DFT results

When a surface O atom (bonded to H and Hf, and to In of the adsorbate; 0.1 Å above the adsorbate-free surface's top heavy atom) beside intact adsorbed InCl3 on surface-hydroxylated m-HfO₂(-111) (2.3 OH_t and 2.3 OH_br per nm²) (adsorption density 0.76 nm⁻²) is calculated with PBEsol ΔSCF on r2SCAN+rVV10 geometries (remark: its lab check passed, but had no case like this), the O 1s BE (vs. E_vac of the adsorbate-free surface, one-point calibration to experiment) is 536.69 eV and the O 1s core-level shift with respect to the substrate line is 1.34 eV.
When an O atom (in O2; bonded to O, and to C of the surface) of reacted O2 (turned into CH3O2 (with CH3 from the slab, on Si)) on a-SiO₂ carrying 2.1 trimethylsilyloxy groups and 2.1 OH per square nanometre (adsorption density 0.69 nm⁻²) is calculated with r2SCAN ΔSCF on r2SCAN+rVV10 geometries (remark: its lab check passed, but had no case like this; one small patch, and a learned potential made the glass; the surface is metastable, as it has a lower form; other products may be lower; less sure, as electrons probably drifted into a level that the hole pulls down), the O 1s BE (vs. E_vac of the adsorbate-free surface, one-point calibration to experiment) is 538.55 eV, the O 1s core-level shift with respect to the substrate line is 0.96 eV and the O 1s final-state shift vs. the substrate line is -0.14 eV.